First-principles data

| Crystal | Symmetry | Case | Method | Remark | Result |
|---|---|---|---|---|---|
| Ti2FePd9 | P4/mmm | Hf substituting for Ti, 1 in 8 | r²SCAN | - | lattice parameter a 3.892 Å; c-axis lattice parameter 11.68 Å; average distance from the dopant site to its 12 nearest neighbors 2.782 Å; relative change in volume per atom 0.602 % |
| MgPd4Zn2Ga | P4/mmm, #123 | - | r²SCAN | - | lattice parameter a 4.073 Å; c-axis lattice parameter 6.968 Å |
| Ti2W7 | P-3m1, #164 | substitutional vanadium impurity at the W site (next to 4 Ti and 10 W), substituted fraction x = 1/28 | r²SCAN | - | lattice parameter a 4.475 Å; c-axis lattice parameter 8.168 Å; average distance from the dopant site to its 14 nearest neighbors 2.906 Å; relative change in volume per atom -0.380 % |
| CsCdCl2Br | P4/mmm, #123 | substitutional Se impurity at the Cl site (Se_Cl), substituted fraction x = 1/12 | PBEsol | - | lattice parameter a 5.217 Å; c-axis lattice parameter 5.528 Å; average distance from the dopant site to its 2 nearest neighbors 2.628 Å; relative change in volume per atom 1.200 % |
| Co2Ni3Si10 | Immm, #71 | - | r²SCAN | - | lattice parameter a 3.775 Å; b lattice parameter 5.332 Å; c-axis lattice parameter 18.88 Å; ρ_calc 5.023 g/cm³; average nearest-neighbor distance 2.286 Å; average bond length from Ni to its 8 closest atoms 2.322 Å |
| Co5Pt3Ni6 | P3m1, #156 | substitutional Al impurity at the Ni site (Al_Ni) (site 5 of 6), doped with 4.17% aluminum | r²SCAN | - | lattice parameter a 2.596 Å; c-axis lattice parameter 28.84 Å; average distance from the dopant site to its 12 nearest neighbors 2.561 Å; relative change in volume per atom 0.415 % |
| MnSe (manganese monoselenide) | R-3m, #166 | - | PBEsol | not the ground state | lattice parameter a 3.725 Å; c-axis lattice parameter 26.32 Å |
| CaGa4O7 | C2/c, #15 | substitutional C impurity at the O site (C_O) (site 2 of 4), doped with 7.14% carbon | HSE06 | - | lattice parameter a 13.05 Å; b lattice parameter 9.346 Å; c-axis lattice parameter 5.640 Å; average distance from the dopant site to its 2 nearest neighbors 1.927 Å; relative change in volume per atom 2.239 % |